| formula | case | theory | remark | initial-state Zn 1s core-level binding energy shift relative to the Zn average in the defect-free film [eV] | change in the atom's initial-state Zn 1s binding energy on introducing the defect [eV] |
|---|---|---|---|---|---|
| a-InGaZnO<sub>4</sub> obtained at a quenching rate of 270 K ps⁻¹ | Zn atom (bonded to 3 O; 2.72 Å from the defect) at interstitial H (charge +1; as a hydroxyl; nearest metals Ga at 2.3 Å, Zn at 2.5 Å, Zn at 2.7 Å, In at 2.8 Å and In at 3.5 Å) | r2SCAN meta-GGA | not checked against measurements; a learned potential made the glass; includes a lasting rearrangement of the glass; without the cell's charged background, about 0.2 eV higher per unit of positive charge; with the core hole its sign may differ | 0.43 | 0.17 |